Computed values

Crystal & Space group & Theory & Result \\
\hline
Mg5IrPt4 & P4/mmm & r2SCAN & Fermi-level DOS projected onto Ir 5d orbitals (per eV per Ir atom) 0.33; Fermi-level DOS projected onto Pt 5d orbitals (per eV per Pt atom) 0.26 \\
Ag3Au6Ge & P21/m & r2SCAN & Fermi-level DOS projected onto Ag 4d orbitals (per eV per Ag atom) 0.051; Fermi-level DOS projected onto Au 5d orbitals (per eV per Au atom) 0.088; Fermi-level DOS projected onto Ge 4s orbitals (per eV per Ge atom) 0.10; Fermi-level DOS projected onto Ge 4p orbitals (per eV per Ge atom) 0.51 \\
Ti3GaN & P4/mbm & r2SCAN & Fermi-level DOS projected onto Ti 3d orbitals (per eV per Ti atom) 0.85; Fermi-level DOS projected onto Ga 4s orbitals (per eV per Ga atom) 0.015; Fermi-level DOS projected onto Ga 4p orbitals (per eV per Ga atom) 0.14; Fermi-level DOS projected onto N 2p orbitals (per eV per N atom) 0.055 \\
Sc2Pd9In & P4/mmm & r2SCAN & Fermi-level DOS projected onto Sc 3d orbitals (per eV per Sc atom) 0.30; Fermi-level DOS projected onto Pd 4d orbitals (per eV per Pd atom) 0.55; Fermi-level DOS projected onto In 5s orbitals (per eV per In atom) 0.084; Fermi-level DOS projected onto In 5p orbitals (per eV per In atom) 0.18 \\
Pd12Ga3Sb & P4/mmm & r2SCAN & Fermi-level DOS projected onto Pd 4d orbitals (per eV per Pd atom) 0.71; Fermi-level DOS projected onto Ga 4s orbitals (per eV per Ga atom) 0.20; Fermi-level DOS projected onto Ga 4p orbitals (per eV per Ga atom) 0.19; Fermi-level DOS projected onto Sb 5s orbitals (per eV per Sb atom) 0.041; Fermi-level DOS projected onto Sb 5p orbitals (per eV per Sb atom) 0.24 \\
LaMg6In2 & P4/mmm & r2SCAN & Fermi-level DOS projected onto La 5d orbitals (per eV per La atom) 0.90; Fermi-level DOS projected onto La 4f orbitals (per eV per La atom) 0.094; Fermi-level DOS projected onto In 5s orbitals (per eV per In atom) 0.056; Fermi-level DOS projected onto In 5p orbitals (per eV per In atom) 0.35 \\
Sr2Y2Sn2O & I4/mmm & r2SCAN & Fermi-level DOS projected onto Sr 4d orbitals (per eV per Sr atom) 0.015; Fermi-level DOS projected onto Y 4d orbitals (per eV per Y atom) 0.090; Fermi-level DOS projected onto Sn 5s orbitals (per eV per Sn atom) 0.003; Fermi-level DOS projected onto Sn 5p orbitals (per eV per Sn atom) 0.092; Fermi-level DOS projected onto O 2p orbitals (per eV per O atom) 0.008 \\
Sr3Ag2Sb4 & C2/m & r2SCAN+rVV10 & Fermi-level DOS projected onto Sr 4d orbitals (per eV per Sr atom) 0.032; Fermi-level DOS projected onto Ag 4d orbitals (per eV per Ag atom) 0.014; Fermi-level DOS projected onto Sb 5s orbitals (per eV per Sb atom) 0.005; Fermi-level DOS projected onto Sb 5p orbitals (per eV per Sb atom) 0.087 \\
Fe5Co3 & C2 & r2SCAN & Fermi-level DOS projected onto Fe 3d orbitals (per eV per Fe atom) 0.28; Fermi-level DOS projected onto Co 3d orbitals (per eV per Co atom) 0.22 \\
Y5SnBi4 & I4/m & r2SCAN+rVV10 & Fermi-level DOS projected onto Y 4d orbitals (per eV per Y atom) 0.23; Fermi-level DOS projected onto Sn 5s orbitals (per eV per Sn atom) 0.003; Fermi-level DOS projected onto Sn 5p orbitals (per eV per Sn atom) 0.83; Fermi-level DOS projected onto Bi 6s orbitals (per eV per Bi atom) 0.002; Fermi-level DOS projected onto Bi 6p orbitals (per eV per Bi atom) 0.23 \\
SrCoNi2 & R-3m & r2SCAN & Fermi-level DOS projected onto Sr 4d orbitals (per eV per Sr atom) 0.28; Fermi-level DOS projected onto Co 3d orbitals (per eV per Co atom) 0.82; Fermi-level DOS projected onto Ni 3d orbitals (per eV per Ni atom) 1.10 \\
Ba2Sr3Ca4 & C2/m & r2SCAN & Fermi-level DOS projected onto Ba 5d orbitals (per eV per Ba atom) 1.46; Fermi-level DOS projected onto Sr 4d orbitals (per eV per Sr atom) 1.13; Fermi-level DOS projected onto Ca 3d orbitals (per eV per Ca atom) 0.72 \\
Er2Zn17 & R-3m & r2SCAN & Fermi-level DOS projected onto Er 5d orbitals (per eV per Er atom) 0.65; Fermi-level DOS projected onto Zn 3d orbitals (per eV per Zn atom) 0.006 \\
LaBeH5 & Imm2 & r2SCAN & Fermi-level DOS projected onto La 5d orbitals (per eV per La atom) 0.15; Fermi-level DOS projected onto La 4f orbitals (per eV per La atom) 0.024; Fermi-level DOS projected onto H 1s orbitals (per eV per H atom) 0.006 \\
Fe7Al12 & P-1 & r2SCAN & Fermi-level DOS projected onto Fe 3d orbitals (per eV per Fe atom) 0.73; Fermi-level DOS projected onto Al 3p orbitals (per eV per Al atom) 0.12 \\
V2Pd8Cu & Immm & r2SCAN & Fermi-level DOS projected onto V 3d orbitals (per eV per V atom) 1.39; Fermi-level DOS projected onto Pd 4d orbitals (per eV per Pd atom) 0.25; Fermi-level DOS projected onto Cu 3d orbitals (per eV per Cu atom) 0.14 \\
Ca2Pd3ZnSi4 & P-4m2 & r2SCAN & Fermi-level DOS projected onto Ca 3d orbitals (per eV per Ca atom) 0.32; Fermi-level DOS projected onto Pd 4d orbitals (per eV per Pd atom) 0.21; Fermi-level DOS projected onto Zn 3d orbitals (per eV per Zn atom) 0.018; Fermi-level DOS projected onto Si 3p orbitals (per eV per Si atom) 0.45 \\
TbNiSb2 & P4/nmm & r2SCAN & Fermi-level DOS projected onto Tb 5d orbitals (per eV per Tb atom) 0.52; Fermi-level DOS projected onto Ni 3d orbitals (per eV per Ni atom) 0.79; Fermi-level DOS projected onto Sb 5s orbitals (per eV per Sb atom) 0.031; Fermi-level DOS projected onto Sb 5p orbitals (per eV per Sb atom) 0.37 \\
FeCo3Si4 & R3 & r2SCAN & Fermi-level DOS projected onto Fe 3d orbitals (per eV per Fe atom) 0.52; Fermi-level DOS projected onto Co 3d orbitals (per eV per Co atom) 0.33; Fermi-level DOS projected onto Si 3p orbitals (per eV per Si atom) 0.056 \\
BaAu3Ga2 & Cmcm & r2SCAN & Fermi-level DOS projected onto Ba 5d orbitals (per eV per Ba atom) 0.66; Fermi-level DOS projected onto Au 5d orbitals (per eV per Au atom) 0.10; Fermi-level DOS projected onto Ga 4s orbitals (per eV per Ga atom) 0.062; Fermi-level DOS projected onto Ga 4p orbitals (per eV per Ga atom) 0.60 \\
FeBi2 & I4/mcm & r2SCAN & Fermi-level DOS projected onto Fe 3d orbitals (per eV per Fe atom) 0.73; Fermi-level DOS projected onto Bi 6s orbitals (per eV per Bi atom) 0.034; Fermi-level DOS projected onto Bi 6p orbitals (per eV per Bi atom) 0.31 \\
Rh2Ga5 & C2/c & r2SCAN & Fermi-level DOS projected onto Rh 4d orbitals (per eV per Rh atom) 0.28; Fermi-level DOS projected onto Ga 4s orbitals (per eV per Ga atom) 0.038; Fermi-level DOS projected onto Ga 4p orbitals (per eV per Ga atom) 0.13 \\
TaIr2Cu & I4/mmm & r2SCAN & Fermi-level DOS projected onto Ta 5d orbitals (per eV per Ta atom) 0.35; Fermi-level DOS projected onto Ir 5d orbitals (per eV per Ir atom) 0.51; Fermi-level DOS projected onto Cu 3d orbitals (per eV per Cu atom) 0.17 \\
AgSnSe2 & P4/mmm & r2SCAN & Fermi-level DOS projected onto Ag 4d orbitals (per eV per Ag atom) 0.30; Fermi-level DOS projected onto Sn 5s orbitals (per eV per Sn atom) 0.19; Fermi-level DOS projected onto Sn 5p orbitals (per eV per Sn atom) 0.20; Fermi-level DOS projected onto Se 4p orbitals (per eV per Se atom) 0.60 \\